Computed values

Task: estimate the r²SCAN result for Pd5Pt4Al4 (I4/m) (remark: metallic, and in good metals electrons carry most of the heat).
Answer: ratio of bulk to shear moduli (K/G) 3.54, speed of sound (longitudinal) 4.61 km s⁻¹, shear sound velocity 2.09 km s⁻¹, mean sound speed 2.35 km s⁻¹, T$_D$ 287 K and minimal lattice thermal conductivity (k$_{min}$) 0.82 W/m·K

Q: What does r2SCAN+rVV10 give for C$_3$H$_{10}$Br$_3$HgN (P2$_1$/c, No. 14)?
A: The ratio of bulk to shear moduli (K/G) is 2.49, the speed of sound (longitudinal) is 2.27 km s⁻¹, the shear sound velocity is 1.16 km s⁻¹, the mean sound speed is 1.30 km s⁻¹, the T$_D$ is 162 K and the minimal lattice thermal conductivity (k$_{min}$) is 0.45 W/m·K.

Q: What does r²SCAN give for Sr2GeN2 (P42/mbc)?
A: The ratio of bulk to shear moduli (K/G) is 1.72, the speed of sound (longitudinal) is 4.99 km s⁻¹, the shear sound velocity is 2.85 km s⁻¹, the mean sound speed is 3.17 km s⁻¹, the T$_D$ is 356 K and the minimal lattice thermal conductivity (k$_{min}$) is 0.85 W/m·K.

Q: What does r2SCAN+rVV10 give for ordered MgTe$_{0.75}$S$_{0.25}$ (Pmn2$_1$, No. 31)?
A: The ratio of bulk to shear moduli (K/G) is 3.04, the speed of sound (longitudinal) is 4.21 km s⁻¹, the shear sound velocity is 2.01 km s⁻¹, the mean sound speed is 2.26 km s⁻¹, the T$_D$ is 216 K and the minimal lattice thermal conductivity (k$_{min}$) is 0.47 W/m·K.

Task: estimate the r2SCAN+rVV10 result for CsKYb$_2$P$_2$ (P4mm, No. 99).
Answer: ratio of bulk to shear moduli (K/G) 2.64, speed of sound (longitudinal) 2.77 km s⁻¹, shear sound velocity 1.39 km s⁻¹, mean sound speed 1.56 km s⁻¹, T$_D$ 147 K and minimal lattice thermal conductivity (k$_{min}$) 0.31 W/m·K

Task: estimate the r2SCAN+U result for molybdenum(III) oxide (R$\bar{3}$c, No. 167).
Answer: ratio of bulk to shear moduli (K/G) 3.32, speed of sound (longitudinal) 6.45 km s⁻¹, shear sound velocity 2.99 km s⁻¹, mean sound speed 3.37 km s⁻¹, T$_D$ 438 K and minimal lattice thermal conductivity (k$_{min}$) 1.3 W/m·K

Task: estimate the r²SCAN result for CrPd$_8$ (I4/mmm, No. 139) (remark: metallic, and in good metals electrons carry most of the heat).
Answer: ratio of bulk to shear moduli (K/G) 3.88, speed of sound (longitudinal) 4.61 km s⁻¹, shear sound velocity 2.02 km s⁻¹, mean sound speed 2.28 km s⁻¹, T$_D$ 277 K and minimal lattice thermal conductivity (k$_{min}$) 0.80 W/m·K

Q: What does r²SCAN give for HfTa3Mn8 (P3m1) (remark: metallic, and in good metals electrons carry most of the heat)?
A: The ratio of bulk to shear moduli (K/G) is 0.97, the speed of sound (longitudinal) is 4.63 km s⁻¹, the shear sound velocity is 3.05 km s⁻¹, the mean sound speed is 3.34 km s⁻¹, the T$_D$ is 408 K and the minimal lattice thermal conductivity (k$_{min}$) is 1.0 W/m·K.

Task: estimate the r²SCAN result for Ca$_2$Ir$_2$Sb (C2/c, No. 15) (remark: metallic, and in good metals electrons carry most of the heat).
Answer: ratio of bulk to shear moduli (K/G) 2.24, speed of sound (longitudinal) 4.05 km s⁻¹, shear sound velocity 2.14 km s⁻¹, mean sound speed 2.39 km s⁻¹, T$_D$ 254 K and minimal lattice thermal conductivity (k$_{min}$) 0.59 W/m·K

Q: What does r²SCAN give for Zr$_4$Ru$_3$Pd (Pmmm, No. 47) (remark: metallic, and in good metals electrons carry most of the heat)?
A: The ratio of bulk to shear moduli (K/G) is 3.67, the speed of sound (longitudinal) is 5.17 km s⁻¹, the shear sound velocity is 2.31 km s⁻¹, the mean sound speed is 2.61 km s⁻¹, the T$_D$ is 298 K and the minimal lattice thermal conductivity (k$_{min}$) is 0.80 W/m·K.

Task: estimate the r²SCAN result for K3P6N11 (P4132).
Answer: ratio of bulk to shear moduli (K/G) 1.12, speed of sound (longitudinal) 7.20 km s⁻¹, shear sound velocity 4.59 km s⁻¹, mean sound speed 5.05 km s⁻¹, T$_D$ 622 K and minimal lattice thermal conductivity (k$_{min}$) 1.6 W/m·K

Q: What does r²SCAN give for MnFeRh$_4$Al$_2$ (P4/mmm, No. 123) (remark: metallic, and in good metals electrons carry most of the heat)?
A: The ratio of bulk to shear moduli (K/G) is 1.83, the speed of sound (longitudinal) is 6.38 km s⁻¹, the shear sound velocity is 3.59 km s⁻¹, the mean sound speed is 3.99 km s⁻¹, the T$_D$ is 500 K and the minimal lattice thermal conductivity (k$_{min}$) is 1.3 W/m·K.

Q: What does r²SCAN give for Ni$_4$Rh$_4$Ga (I4/mmm, No. 139) (remark: metallic, and in good metals electrons carry most of the heat)?
A: The ratio of bulk to shear moduli (K/G) is 2.25, the speed of sound (longitudinal) is 5.63 km s⁻¹, the shear sound velocity is 2.97 km s⁻¹, the mean sound speed is 3.32 km s⁻¹, the T$_D$ is 427 K and the minimal lattice thermal conductivity (k$_{min}$) is 1.2 W/m·K.

In the lab, FeCl3 (R-3) shows a Debye temperature of 225 K (effective value, from Fe-57 recoil-free fraction, Mössbauer Debye-Waller factor).
Q: What does r2SCAN+U+rVV10 give for ferric chloride (P312, No. 149)?
A: The ratio of bulk to shear moduli (K/G) is 1.77, the speed of sound (longitudinal) is 3.45 km s⁻¹, the shear sound velocity is 1.96 km s⁻¹, the mean sound speed is 2.18 km s⁻¹, the T$_D$ is 228 K and the minimal lattice thermal conductivity (k$_{min}$) is 0.51 W/m·K.

Q: What does r²SCAN give for NbFe$_4$Pd (F$\bar{4}$3m, No. 216) (remark: metallic, and in good metals electrons carry most of the heat)?
A: The ratio of bulk to shear moduli (K/G) is 2.02, the speed of sound (longitudinal) is 5.85 km s⁻¹, the shear sound velocity is 3.20 km s⁻¹, the mean sound speed is 3.56 km s⁻¹, the T$_D$ is 449 K and the minimal lattice thermal conductivity (k$_{min}$) is 1.2 W/m·K.

Q: What does r2SCAN+rVV10 give for SrZrSb2 (R-3m) (remark: metallic, and in good metals electrons carry most of the heat)?
A: The ratio of bulk to shear moduli (K/G) is 1.75, the speed of sound (longitudinal) is 4.17 km s⁻¹, the shear sound velocity is 2.37 km s⁻¹, the mean sound speed is 2.64 km s⁻¹, the T$_D$ is 253 K and the minimal lattice thermal conductivity (k$_{min}$) is 0.51 W/m·K.

Task: estimate the r²SCAN result for P$_4$ON$_6$ (Pnnm, No. 58).
Answer: ratio of bulk to shear moduli (K/G) 2.17, speed of sound (longitudinal) 10.1 km s⁻¹, shear sound velocity 5.41 km s⁻¹, mean sound speed 6.05 km s⁻¹, T$_D$ 765 K and minimal lattice thermal conductivity (k$_{min}$) 2.1 W/m·K

Task: estimate the r2SCAN+rVV10 result for Y$_6$Sn$_2$BiTe$_3$ (C2/m, No. 12) (remark: metallic, and in good metals electrons carry most of the heat).
Answer: ratio of bulk to shear moduli (K/G) 1.61, speed of sound (longitudinal) 4.19 km s⁻¹, shear sound velocity 2.44 km s⁻¹, mean sound speed 2.71 km s⁻¹, T$_D$ 259 K and minimal lattice thermal conductivity (k$_{min}$) 0.52 W/m·K

Task: estimate the r2SCAN+U result for CoSb2O6 (P-31m).
Answer: ratio of bulk to shear moduli (K/G) 2.19, speed of sound (longitudinal) 6.05 km s⁻¹, shear sound velocity 3.22 km s⁻¹, mean sound speed 3.60 km s⁻¹, T$_D$ 473 K and minimal lattice thermal conductivity (k$_{min}$) 1.4 W/m·K

Task: estimate the r²SCAN result for La$_2$Ag$_3$Ga$_4$Al (P$\bar{4}$m2, No. 115) (remark: metallic, and in good metals electrons carry most of the heat).
Answer: ratio of bulk to shear moduli (K/G) 2.22, speed of sound (longitudinal) 4.29 km s⁻¹, shear sound velocity 2.28 km s⁻¹, mean sound speed 2.54 km s⁻¹, T$_D$ 275 K and minimal lattice thermal conductivity (k$_{min}$) 0.65 W/m·K

Q: What does r²SCAN give for SrLa2IrO6 (P21/c)?
A: The ratio of bulk to shear moduli (K/G) is 3.34, the speed of sound (longitudinal) is 5.07 km s⁻¹, the shear sound velocity is 2.35 km s⁻¹, the mean sound speed is 2.64 km s⁻¹, the T$_D$ is 322 K and the minimal lattice thermal conductivity (k$_{min}$) is 0.91 W/m·K.

Q: What does r2SCAN+rVV10 give for Ba$_6$AsP$_2$N (P2$_1$/c, No. 14)?
A: The ratio of bulk to shear moduli (K/G) is 3.06, the speed of sound (longitudinal) is 3.24 km s⁻¹, the shear sound velocity is 1.54 km s⁻¹, the mean sound speed is 1.74 km s⁻¹, the T$_D$ is 159 K and the minimal lattice thermal conductivity (k$_{min}$) is 0.33 W/m·K.

Task: estimate the r²SCAN result for rhombohedral pyrochlore La$_3$Zn$_2$Sb$_3$O$_{14}$.
Answer: ratio of bulk to shear moduli (K/G) 2.04, speed of sound (longitudinal) 6.49 km s⁻¹, shear sound velocity 3.54 km s⁻¹, mean sound speed 3.94 km s⁻¹, T$_D$ 498 K and minimal lattice thermal conductivity (k$_{min}$) 1.4 W/m·K

Task: estimate the r2SCAN+rVV10 result for Ba$_4$AsPO (Cmcm, No. 63).
Answer: ratio of bulk to shear moduli (K/G) 1.90, speed of sound (longitudinal) 3.91 km s⁻¹, shear sound velocity 2.17 km s⁻¹, mean sound speed 2.42 km s⁻¹, T$_D$ 227 K and minimal lattice thermal conductivity (k$_{min}$) 0.46 W/m·K